Q: What does LAK on r²SCAN geometries give for a Ga atom (with a share of the trapped electrons; neighbours O at 1.90, 1.95 and 2.03 Å; nearest metal Zn at 2.57 Å; 1.79 Å from the defect) at an O vacancy holding one H (charge -1; as H on metal; the missing O was bonded to 2 Ga and 1 Zn; nearest metals Zn at 1.6 Å, Ga at 1.8 Å, Ga at 1.9 Å, Zn at 3.2 Å and In at 3.3 Å) in InGaZnO₄ (amorphous) (remark: such values missed their lab check; a learned potential made the glass; it may ionize in a larger cell; metals trap two of the electrons, and in HSE06 such forms are almost never as stable as charge +1)?
A: The quadrupole coupling C_Q of ⁷¹Ga is -29.2 MHz and the field-gradient asymmetry η is 0.49.